Computed values

r²SCAN on HSE06 geometries predicts that a N vacancy next to an O-for-N substitution (V_{N}–O_{N}) in wurtzite AlN (P6_3mc, no. 186) (charge +1, spin 1/2, about Cs symmetry, nucleus: N with 4 Al at 1.88 to 1.90 Å, 3.56 Å from the atom with the most spin, mean of 2 alike) has a ¹⁴N quadrupole coupling constant e²qQ/h of -0.33 MHz and a ∫(ρ↑ − ρ↓) dV over the atom's Voronoi cell of 0.031 electrons.
r²SCAN on HSE06 geometries predicts that C on N's site next to P on Si's site in beta-Si3N4 (P63/m) (charge -1, spin 1/2, on the N site with 3 Si at a mean 1.74 Å, about Cs symmetry, nucleus: N with 1 P at 1.73 Å and 2 Si at 1.73 to 1.75 Å, 1.73 Å from the atom with the most spin) (remark: this charge is never the stable one) has a ¹⁴N quadrupole coupling constant e²qQ/h of -2.81 MHz and a ∫(ρ↑ − ρ↓) dV over the atom's Voronoi cell of 0.019 electrons.
r²SCAN on HSE06 geometries predicts that interstitial N in BN (F-43m) (charge +1, spin 1, about D2d symmetry, nucleus: N with 1 N at 1.24 Å and 2 B at 1.49 Å, part of the defect and with the most spin, mean of 2 alike) has a ¹⁴N quadrupole coupling constant e²qQ/h of -1.54 MHz and a ∫(ρ↑ − ρ↓) dV over the atom's Voronoi cell of 0.727 electrons.
r²SCAN on HSE06 geometries gives Sb on Si's site in Si2N2O (Cmc21) (charge 0, spin 1/2, about C1 symmetry, nucleus: N with 2 Si at 1.71 to 1.72 Å and 1 Sb at 2.02 Å, 2.02 Å from the atom with the most spin) a ¹⁴N quadrupole coupling constant e²qQ/h of -2.72 MHz and a ∫(ρ↑ − ρ↓) dV over the atom's Voronoi cell of 0.016 electrons.